transition-state theory on optB88-vdW//r2SCAN+rVV10 predicts that the reaction C6H9* + H2O → hexyne + OH* at a full inhibitor layer of 3-hexyne (bound by hexyne → C6H9* + ½ H2; 2.7 per nm²) on clean Cu(111) (1.48 nm² supercell, gas pressure 10 Pa) (remark: r2SCAN+rVV10 missed its lab check on layers' densities and losses) has an Arrhenius activation energy of the gaseous product's desorption step, 250 °C of 1.30 eV and a log10 of the desorption rate constant of the gaseous product in s⁻¹ at 250 °C of 7.0.
transition-state theory on r2SCAN+rVV10 gives the reaction [C2H5O]* + MoO2Cl2 → Cl* + [C2H5O]MoO2Cl at a full inhibitor layer of ethanol (bound by EtOH → C2H5O* + ½ H2; 5.7 per nm²) on clean Ru(0001) (1.57 nm² supercell, gas pressure 10 Pa) (remark: not checked against measurements; with estimated vibrations) an Arrhenius activation energy of the gaseous product's desorption step, 400 °C of 1.00 eV, a lg(A/s⁻¹), desorption of the gaseous product, T = 400 °C of 18.6 and a log10 of the desorption rate constant of the gaseous product in s⁻¹ at 400 °C of 11.1.
transition-state theory on HSE06-D3(BJ)//r2SCAN+rVV10 predicts that the reaction O-H* + MoCp2H2 → O-MoH2(C5H5)* + CpH (MoCp2H2 = bis(cyclopentadienyl)dihydridomolybdenum) on methylated amorphous SiO2 (a model of SiOCH), with 2.8 Si-CH3 and 1.4 OH per nm² (1.45 nm² cell, gas at 10 Pa) (remark: not checked against measurements; one patch of a glass that a learned potential made; the slab may have a lower form) has an Arrhenius activation energy of the gaseous product's desorption step, 250 °C of 1.23 eV and a log10 of the desorption rate constant of the gaseous product in s⁻¹ at 250 °C of 7.2.
transition-state theory on ωB97M-V//r2SCAN+rVV10 gives the reaction Mo(MeCp)(CO)2(NO) → Mo(MeCp)(CO)(NO)* + CO (Mo(MeCp)(CO)2(NO) = dicarbonyl(methylcyclopentadienyl)(nitrosyl)molybdenum) on AlN(0001) with every outermost Al atom capped, 75% by NH2 and 25% by NH3 (1.00 nm² supercell, gas pressure 10 Pa) (remark: not checked against measurements; the polar slab has an unscreened field) an Arrhenius activation energy of the gaseous product's desorption step, 250 °C of 0.11 eV and a log10 of the desorption rate constant of the gaseous product in s⁻¹ at 250 °C of 12.6.
transition-state theory on HSE06-D3(BJ)//r2SCAN+rVV10 gives the reaction Si-H* + Ru(EtCp)(dmpd) → Si-Ru(EtCp)* + Hdmpd (Ru(EtCp)(dmpd) = (2,4-dimethylpentadienyl)(ethylcyclopentadienyl)ruthenium) on Si(100)-(2×1) with two H per dimer, one on each dimer atom (1.18 nm² supercell, gas pressure 10 Pa) (remark: not checked against measurements) an Arrhenius activation energy of the gaseous product's desorption step, 250 °C of 1.65 eV and a log10 of the desorption rate constant of the gaseous product in s⁻¹ at 250 °C of 3.9.
transition-state theory on rev-vdW-DF2//r2SCAN+rVV10 gives the reaction O-H* + SiHCl3 → O-SiHCl2* + HCl on amorphous Al2O3 surface with an OH density of 7.2 nm⁻² (1.11 nm² supercell, gas pressure 10 Pa) (remark: not checked against measurements; one patch of a glass that a learned potential made; other bonds change too; the slab has a lower form) an Arrhenius activation energy of the gaseous product's desorption step, 250 °C of 0.30 eV and a log10 of the desorption rate constant of the gaseous product in s⁻¹ at 250 °C of 11.9.
transition-state theory on ωB97M-V//r2SCAN+rVV10 predicts that the reaction O-H* + Hf(MeCp)2Me2 → O-Hf(MeCp)2Me* + CH4 (Hf(MeCp)2Me2 = dimethylbis(methylcyclopentadienyl)hafnium) on amorphous WO3 with 4.1 OH/nm² (model of the native oxide on W) (1.46 nm² supercell, gas pressure 10 Pa) (remark: not checked against measurements; one patch of a glass that a learned potential made) has an Arrhenius activation energy of the gaseous product's desorption step, 250 °C of 0.07 eV and a log10 of the desorption rate constant of the gaseous product in s⁻¹ at 250 °C of 12.6.
transition-state theory on optB88-vdW//r2SCAN+rVV10 predicts that the reaction N-H* + ZrCl4 → N-ZrCl3* + HCl on amorphous Si3N4 film surface with NH2 and NH site densities of 4.3 and 4.3 nm⁻², respectively (1.16 nm² supercell, gas pressure 10 Pa) (remark: not checked against measurements; its edge-sharing tetrahedra may be unusually reactive; one patch of a glass that a learned potential made; the slab has a lower form; with estimated vibrations) has an Arrhenius activation energy of the gaseous product's desorption step, 250 °C of 0.41 eV and a log10 of the desorption rate constant of the gaseous product in s⁻¹ at 250 °C of 11.3.
transition-state theory on HSE06-D3(BJ)//r2SCAN+rVV10 predicts that the reaction O-H* + SiMe(NMe2)3 → O-SiMe(NMe2)2* + HNMe2 (SiMe(NMe2)3 = tris(dimethylamino)(methyl)silane) on amorphous HfO2 surface with an OH density of 6.7 nm⁻² (1.19 nm² supercell, gas pressure 10 Pa) (remark: not checked against measurements; one patch of a glass that a learned potential made) has an Arrhenius activation energy of the gaseous product's desorption step, 250 °C of 0.50 eV and a log10 of the desorption rate constant of the gaseous product in s⁻¹ at 250 °C of 11.1.
transition-state theory on HSE06-D3(BJ)//r2SCAN+rVV10 gives the reaction C3H9OSi* + H* → C3H10OSi at a full inhibitor layer of (dimethylamino)trimethylsilane (bound by SiMe3(NMe2) + H* → SiC3H9* + C2H7N; 3.4 per nm²) on amorphous InGaZnO4 surface with an OH density of 6.9 nm⁻² (1.16 nm² supercell) (remark: r2SCAN+rVV10 missed its lab check on layers' densities and losses; one patch of a glass that a learned potential made; the slab has a lower form) an Arrhenius activation energy of the gaseous product's desorption step, 250 °C of 1.38 eV and a log10 of the desorption rate constant of the gaseous product in s⁻¹ at 250 °C of 4.7.
transition-state theory on ωB97M-V//r2SCAN+rVV10 gives the reaction [C4H11O3P]* + Ru(tmm)(CO)3 → [C4H11O3P]Ru(tmm)(CO)2* + CO (Ru(tmm)(CO)3 = tricarbonyl(trimethylenemethane)ruthenium) at a full inhibitor layer of butylphosphonic acid (bound by BuPO3H2 + OH* → PC4H10O3* + H2O; 3.4 per nm²) on amorphous TiO2 surface with an OH density of 4.1 nm⁻² (1.46 nm² supercell, gas pressure 10 Pa) (remark: not checked against measurements; one patch of a glass that a learned potential made; the separated products may be too high; with estimated vibrations) an Arrhenius activation energy of the gaseous product's desorption step, 250 °C of 0.21 eV and a log10 of the desorption rate constant of the gaseous product in s⁻¹ at 250 °C of 12.3.
transition-state theory on r2SCAN+rVV10 predicts that the reaction O-H* + HfCp(OMe)3 → O-Hf(OMe)3* + CpH (HfCp(OMe)3 = (cyclopentadienyl)trimethoxohafnium) on hydroxylated monoclinic ZrO2(-111), with 4.5 bridging OH per nm² (1.33 nm² cell, gas at 10 Pa) (remark: not checked against measurements) has an Arrhenius activation energy of the gaseous product's desorption step, 250 °C of 0.58 eV, a lg(A/s⁻¹), desorption of the gaseous product, T = 250 °C of 15.9 and a log10 of the desorption rate constant of the gaseous product in s⁻¹ at 250 °C of 10.3.
transition-state theory on HSE06-D3(BJ)//r2SCAN+rVV10 predicts that the reaction O-H* + Hf(OiPr)4 → O-Hf(OiPr)3* + iPrOH (Hf(OiPr)4 = tetraisopropoxohafnium) on amorphous Ta2O5 surface with an OH density of 4.7 nm⁻² (1.27 nm² supercell, gas pressure 10 Pa) (remark: not checked against measurements; an upper limit; one patch of a glass that a learned potential made; the path is probably at a poor site; the slab has a lower form) has an Arrhenius activation energy of the gaseous product's desorption step, 250 °C of 0.53 eV and a log10 of the desorption rate constant of the gaseous product in s⁻¹ at 250 °C of 11.9.
transition-state theory on rev-vdW-DF2//r2SCAN+rVV10 predicts that the reaction O-H* + Hf(OiPr)4 → O-Hf(OiPr)3* + iPrOH (Hf(OiPr)4 = tetraisopropoxohafnium) on native copper oxide modeled as Cu2O(100) with 5.6 bridging OH nm⁻² (1.43 nm² supercell, gas pressure 10 Pa) (remark: not checked against measurements) has an Arrhenius activation energy of the gaseous product's desorption step, 250 °C of 0.52 eV and a log10 of the desorption rate constant of the gaseous product in s⁻¹ at 250 °C of 13.0.
transition-state theory on optB88-vdW//r2SCAN+rVV10 predicts that the reaction [C2H5O]* + HfCl4 → Cl* + [C2H5O]HfCl3 at a full inhibitor layer of ethanol (bound by EtOH → C2H5O* + ½ H2; 6.7 per nm²), less one molecule per cell, on bare TiN(100) slab (1.78 nm² supercell, gas pressure 10 Pa) (remark: not checked against measurements; in the adsorbed product the ligand only bridges to the surface; with estimated vibrations) has an Arrhenius activation energy of the gaseous product's desorption step, 250 °C of 1.45 eV and a log10 of the desorption rate constant of the gaseous product in s⁻¹ at 250 °C of 4.8.
transition-state theory on r2SCAN+rVV10 predicts that the reaction O-H* + Hf(NMe2)4 → O-Hf(NMe2)3* + HNMe2 (Hf(NMe2)4 = tetrakis(dimethylamido)hafnium) at a full inhibitor layer of (dimethylamino)trimethylsilane (bound by SiMe3(NMe2) + H* → SiC3H9* + C2H7N; 2.5 per nm²) on disordered RuO2/Ru(0001) with 3.8 OH nm⁻², a stand-in for ruthenium's native oxide (1.57 nm² supercell, gas pressure 10 Pa) (remark: not checked against measurements; a surface atom is drawn up, over an unknown barrier; one patch of a glass that a learned potential made; the separated products may be too high; with estimated vibrations) has an Arrhenius activation energy of the gaseous product's desorption step, 250 °C of 0.68 eV, a lg(A/s⁻¹), desorption of the gaseous product, T = 250 °C of 18.7 and a log10 of the desorption rate constant of the gaseous product in s⁻¹ at 250 °C of 12.1.